crystal, symmetry, theory, energy of mixing from PtPdAuGa and PtNiAuGa in the P4mm structure [meV/atom]
Ga2Au2PdNiPt2, P4mm, RPA@r2SCAN, 27.21